Compound; Space group; Case; Theory; Remark; Result; experimental value
Y6Ru8BiSb; P2/m; -; r2SCAN meta-GGA; -; "density 9.218 g/cc; mean distance to the closest neighbouring atom 2.809 Å; cell length a 8.184 Å; lattice constant b 4.748 Å; c-axis lattice parameter 8.229 Å; interaxial angle β in the conventional cell 109.5 degrees"; -
TiMoS2Te2; P-6m2; neutral V(S), 24-atom simulation cell, with respect to the elemental phases; rev-vdW-DF2; -; formation energy E_f 1.32 eV; -
InAu3Sn3; R-3; (0001) surface, 11.9 Å film; r2SCAN meta-GGA; -; density of states within about 0.2 eV of the Fermi energy 0.382 states/eV per atom; -
TiFe2Al; P4/mmm; Cd substituting for Al, 25% Cd; DFT-LDA; -; "density of states within about 0.4 eV of the Fermi energy 0.954 states/eV per atom; net spin magnetization integrated over the cell 3.941 Bohr magnetons; maximum local spin moment 0.633 Bohr magnetons"; -
CuSn2; Fm-3m; Ga(Sn), 1 out of 16; r2SCAN meta-GGA; doubtful: it includes the strain energy of another functional's geometry; substitution energy -0.10 eV; -
CaMgAgGa; F-43m; (110) surface, 4.9 Å film; DFT-LDA; doubtful: it includes the strain energy of another functional's geometry; surface formation energy 0.79 J m-2; -
Ir2Ni5Ga; Fmmm; (110) surface, 4.2 Å film; HSE12s; -; calculated band-gap energy 0.00 eV; -
A15 Nb3Pt; Pm-3n; Pb(Nb), 1 out of 24; GGA-PBEsol; -; density of states within about 0.4 eV of the Fermi energy 0.979 states/eV per atom; -
ordered Ta0.5Nb0.5W; Fm-3m; neutral W(Ta), 32-atom simulation cell, with respect to the elemental phases; SevenNet-0 (machine-learned potential); -; formation energy E_f -0.10 eV; -
Hf3SnO8; P2; Ta substituting for Hf (site 1 of 3), 1 in 6; DFT-LDA; doubtful: it includes the strain energy of another functional's geometry; substitution energy 3.01 eV; -
AgCu5; P4/mmm; -; GGA-PBEsol; -; bulk modulus K 156 GPa; -
Tl2Pb2Se3; P-1; In(Pb), 1 out of 8; HSE06 hybrid DFT; doubtful: the moment doesn't fit the electron count, so bands are partly filled on this k-mesh; "calculated largest spacing between adjacent energy levels near the Fermi level 0.344 eV; calculated E_gap (HOMO-LUMO) 0.000 eV; net spin magnetization integrated over the cell 0.750 Bohr magnetons; maximum local spin moment 0.162 Bohr magnetons"; -
ordered Mg0.2Zn0.8Se(100); I-4; film thickness 18.0 Å; BEEF-vdW; -; ionization energy 5.93 eV; -
RaAlO6I; P312; neutral Al(i), 27-atom simulation cell, with respect to the elemental phases; GGA-PBEsol; doubtful: the cell's symmetry or starting geometry may have kept it from a lower structure; formation energy E_f 1.40 eV; -
Ga2AlB2As5; R3m; neutral As vacancy (next to 4 B), 30-atom cell; GGA-PBEsol; doubtful; "net spin magnetization integrated over the cell 0.125 Bohr magnetons; maximum local spin moment 0.023 Bohr magnetons"; -
Ta4N5; I4/m; -; r2SCAN meta-GGA; -; "cell length a 6.864 Å; c-axis lattice parameter 4.267 Å"; a = 6.84, c = 4.241 Å (tetragonal)
Hf3Ge2; P4/mbm; Ag substituting for Hf (4-fold site), 1 in 18; r2SCAN meta-GGA; -; density of states within about 0.4 eV of the Fermi energy 0.520 states/eV per atom; -
Lu2Si2O7 (lutetium disilicate); C2/m; Ni(Si), 1 out of 6; r2SCAN+rVV10; -; "net spin magnetization integrated over the cell 4 Bohr magnetons; maximum local spin moment 2.118 Bohr magnetons"; -
Y8Ti; -; (100) film, film thickness ~10 Å, {110}-oriented with respect to the parent cubic axes, Sc in place of the outermost Y; DFT-LDA; -; E_vac − E_F 3.40 eV; -
elpasolite-type K2LiFeF6; -; neutral Li(i), 30-atom simulation cell; HSE06 hybrid DFT; doubtful: the run may have ended in a false, metastable or unconverged electronic or spin state; "calculated largest spacing between adjacent energy levels near the Fermi level 3.355 eV; calculated E_gap (HOMO-LUMO) 0.000 eV; maximum local spin moment 4.241 Bohr magnetons"; -
In3Al3PAs5; Pm; Te(As) (site 3 of 5), 1 out of 10; GGA-PBEsol; doubtful; substitution energy 0.76 eV; -
La3Ni2Ge2; Immm; -; HSE06 hybrid DFT; -; density of states within about 0.2 eV of the Fermi energy 0.597 states/eV per atom; -
Ti3AlC; Pm-3m; Bi substituting for Al, 1 in 8; r2SCAN meta-GGA; -; density of states within about 0.4 eV of the Fermi energy 0.722 states/eV per atom; -
Ag2In2SSe3; C2; Cd(In), 1 out of 8; HSE06 hybrid DFT; -; "calculated largest spacing between adjacent energy levels near the Fermi level 1.066 eV; calculated E_gap (HOMO-LUMO) 0.000 eV"; -
pyrite-type magnesium ditelluride(110); Pa-3; film thickness 9.9 Å; r2SCAN meta-GGA; -; surface formation energy 0.46 J m-2; -
La8Ge5Bi; I-4; neutral V(La) (10-fold site), 28-atom simulation cell; DFT-LDA; doubtful: the average over energy may be far from the value at the Fermi level itself, and can even change the other way; density of states within about 0.4 eV of the Fermi energy 0.649 states/eV per atom; -
Sc2HfIr2; P-3m1; -; GGA-PBEsol; without LO-TO splitting; top zone-centre optical mode 258 cm⁻¹; -
PtSiS; Pca21; -; PET-OMAD-S (machine-learned potential); -; bulk modulus K 154 GPa; -
YPdAuAg(100); I-4m2; film thickness 6.2 Å; MS1; -; density of states within about 0.2 eV of the Fermi energy 0.716 states/eV per atom; -
Ag2GeSeTe2; Cmc21; -; GW (G0W0 from r2SCAN); -; calculated band-gap energy 0.56 eV; -
GeBi4Te7; P-3m1; Se(Te) (site 3 of 4), doped with 3.57% selenium; r2SCAN+rVV10; -; "cell length a 4.348 Å; c-axis lattice parameter 24.39 Å; average distance from the dopant site to its 3 nearest neighbors 2.881 Å; lattice volume change on a per-atom basis -0.531 %"; -
Mg3Zr; P4/mmm; neutral Kr(i), 48-atom simulation cell, Zr-rich chemical potentials; SOGGA; -; formation energy E_f 5.97 eV; -